Crystal, Space group, System, Method, Result
Ba2CrO4, I4/mmm, on the lattice of Ba2MoO4, MN15-L, DOS near E_F (about ±0.2 eV) 0.579 states/eV per atom; spin polarization around the Fermi energy 100 %; largest atomic spin magnetic moment 2.429 Bohr magnetons
In, Cmcm, -, SG4, DOS near E_F (about ±0.2 eV) 0.467 states/eV per atom
WAl₃, "Pmm2, #25", -, r2SCAN meta-GGA, DOS near E_F (about ±0.2 eV) 0.313 states/eV per atom; Fermi-surface average of v_F 5.641 10⁵ m/s; free-carrier plasma energy averaged over all directions 4.561 eV; ρ_0λ averaged over transport directions 16.14 10⁻¹⁶ Ω m²
CoB, P63/mmc, on the lattice of IrB, optB88-vdW, DOS near E_F (about ±0.2 eV) 0.324 states/eV per atom; Fermi-surface average of v_F 3.564 10⁵ m/s; largest atomic spin magnetic moment 0.000 Bohr magnetons
CuMo₅, "Cmmm, #65", lattice fixed to that of TiMo₅, vdW-DF3-opt2, DOS near E_F (about ±0.2 eV) 1.235 states/eV per atom
PdAuIn₂, "Fm3̄m, #225", -, r2SCAN meta-GGA, DOS near E_F (about ±0.2 eV) 0.236 states/eV per atom; Fermi-surface average of v_F 12.09 10⁵ m/s; free-carrier plasma energy averaged over all directions 7.080 eV; ρ_0λ averaged over transport directions 12.33 10⁻¹⁶ Ω m²
TiTaAl₂, "P2/m, #10", -, HSE06 hybrid DFT, DOS near E_F (about ±0.2 eV) 0.569 states/eV per atom; Fermi-surface average of v_F 3.368 10⁵ m/s
A15 V₃Ir, -, +0.75% [001]/[110] shear strain, LAK, DOS near E_F (about ±0.2 eV) 0.442 states/eV per atom
V₄Cr, "I4/m, #87", -, PBEsol+SOC, DOS near E_F (about ±0.2 eV) 1.425 states/eV per atom
WRuAg₂, "Cmcm, #63", lattice fixed to that of WRuIr₂, HSE06 hybrid DFT, DOS near E_F (about ±0.2 eV) 0.537 states/eV per atom
Ba2MoO4, I4/mmm, -, r2SCAN meta-GGA, DOS near E_F (about ±0.2 eV) 0.385 states/eV per atom
HfTiSe₃Te, "P3m1, #156", -, r2SCAN+D3(BJ), DOS near E_F (about ±0.2 eV) 0.282 states/eV per atom; shear modulus (VRH average) 23.41 GPa; aggregate Young's modulus Y (VRH) 56.84 GPa; elastic tensor component C11 103.2 GPa; elastic tensor component C12 21.12 GPa; elastic tensor component C13 10.31 GPa
LaCu, "R3̄m, #166", lattice fixed to that of SrCu, rev-vdW-DF2, DOS near E_F (about ±0.2 eV) 1.130 states/eV per atom
Pb₂Fe₂OS₂F₂, "I4/mmm, #139", -, AM05, DOS near E_F (about ±0.2 eV) 0.466 states/eV per atom; spin polarization around the Fermi energy -55.72 %; largest atomic spin magnetic moment 3.349 Bohr magnetons
Mg2LuAs2, P-3m1, -, DFT (PBEsol), DOS near E_F (about ±0.2 eV) 0.339 states/eV per atom; shear modulus (VRH average) 35.17 GPa; aggregate Young's modulus Y (VRH) 90.27 GPa; elastic tensor component C11 103.5 GPa; elastic tensor component C12 52.64 GPa; elastic tensor component C13 50.19 GPa
DyV₂O₆, "P3̄1m, #162", -, TASK, DOS near E_F (about ±0.2 eV) 0.648 states/eV per atom; spin polarization around the Fermi energy -100 %; largest atomic spin magnetic moment 4.827 Bohr magnetons
MgAgAl₄, "C2/m, #12", -, DFT-LDA, DOS near E_F (about ±0.2 eV) 0.368 states/eV per atom
Pb2ZnSnTe4, P4mm, -, TPSS, DOS near E_F (about ±0.2 eV) 0.120 states/eV per atom
La₂Rh₂Ag, "P2/m, #10", -, r2SCAN+SOC, DOS near E_F (about ±0.2 eV) 0.522 states/eV per atom
TiMnCoSn, "F4̄3m, #216", (001) in-plane biaxial strain of +3%, DFT-LDA, DOS near E_F (about ±0.2 eV) 0.372 states/eV per atom; Fermi-surface average of v_F 1.614 10⁵ m/s; strain energy per atom 25.87 meV/atom; mean biaxial stress (tension positive) 10.55 GPa
CaCuO₂, "P4/mmm, #123", -, r2SCAN+SOC, DOS near E_F (about ±0.2 eV) 0.172 states/eV per atom
YZn₅, "F4̄3m, #216", -, r2SCAN+SOC, DOS near E_F (about ±0.2 eV) 0.368 states/eV per atom
YbOCl, "R3̄m, #166", -, r2SCAN+D3(BJ), DOS near E_F (about ±0.2 eV) 3.242 states/eV per atom
MgRh₅, "R32, #155", (0001) in-plane biaxial strain of -1.2%, r2SCAN meta-GGA, DOS near E_F (about ±0.2 eV) 1.359 states/eV per atom; strain energy per atom 5.060 meV/atom; mean biaxial stress (tension positive) -5.079 GPa
Co₂NiAl₃, "C2/m, #12", (001) in-plane biaxial strain of -3%, BEEF-vdW, DOS near E_F (about ±0.2 eV) 0.447 states/eV per atom; strain energy per atom 18.04 meV/atom; mean biaxial stress (tension positive) -8.068 GPa
Ga₃Al₂P₂Bi₃, "R3m, #160", -, DFT (PBEsol), DOS near E_F (about ±0.2 eV) 0.114 states/eV per atom; shear modulus (VRH average) 24.96 GPa; aggregate Young's modulus Y (VRH) 64.71 GPa; elastic tensor component C11 87.78 GPa; elastic tensor component C12 39.40 GPa; elastic tensor component C13 29.78 GPa
TaZnAl2, I-4m2, on the lattice of WZnAl2, LDA+SOC, DOS near E_F (about ±0.2 eV) 0.343 states/eV per atom; Fermi-surface average of v_F 5.258 10⁵ m/s
YZnNiGe₂, "I4̄m2, #119", -, OFR2, DOS near E_F (about ±0.2 eV) 0.233 states/eV per atom
Ni₂AgIn, "P4/mmm, #123", -, DFT (PBEsol), DOS near E_F (about ±0.2 eV) 0.307 states/eV per atom; shear modulus (VRH average) 61.02 GPa; aggregate Young's modulus Y (VRH) 161.6 GPa; elastic tensor component C11 223.8 GPa; elastic tensor component C12 100.6 GPa; elastic tensor component C13 136.5 GPa
Hf₂GaP, "Cmcm, #63", -, r2SCAN meta-GGA, DOS near E_F (about ±0.2 eV) 0.356 states/eV per atom
Ta₂ZrWC₂, "P3m1, #156", lattice fixed to that of Ta₂NbWC₂, HISS, DOS near E_F (about ±0.2 eV) 0.127 states/eV per atom
HfZrTi₂Si₂, "Cm, #8", -, DFT (PBEsol), DOS near E_F (about ±0.2 eV) 0.522 states/eV per atom; shear modulus (VRH average) 97.82 GPa; aggregate Young's modulus Y (VRH) 238.8 GPa; free-carrier plasma energy averaged over all directions 3.051 eV; ρ_0λ averaged over transport directions 19.93 10⁻¹⁶ Ω m²; ν_H 0.221